Simulation summary

Within HSE06 hybrid DFT, As on Ga's site next to Sn on Ga's site in zinc-blende GaAs (F-43m) (charge 0, spin 1/2, about Cs symmetry, nucleus: As with 3 Ga at 2.43 to 2.45 Å and 1 As at 2.51 Å, 2.51 Å from the atom with the most spin, mean of 2 alike) (remark: the isotropic part lacks core polarization; in a test radical the isotropic part was over 25% off the all-electron value) is found to have a principal ⁷⁵As hyperfine value (smallest in size) of 78.7 MHz, a principal ⁷⁵As hyperfine value (middle in size) of 78.8 MHz and a principal ⁷⁵As hyperfine value (largest in size) of 175 MHz.